{"formula": "Mg2AgAlTe4", "sg": "No. 121", "case": "ε_biax = -1% in the (100) plane", "xc": "r²SCAN+rVV10", "volume [Å³/atom]": 32}
{"formula": "W7Ni", "sg": "No. 229", "xc": "PET-OMat-S (machine-learned potential)", "volume [Å³/atom]": 16}
{"formula": "Rb2TeBr2Cl2I2", "sg": "No. 12", "case": "-1.5% [010] uniaxial strain", "xc": "DFT (PBEsol)", "calculated band gap [eV]": 1.7}
{"formula": "LiTlBr2Cl2", "sg": "Cm", "xc": "rev-vdW-DF2", "formation energy [eV/atom]": -1.1}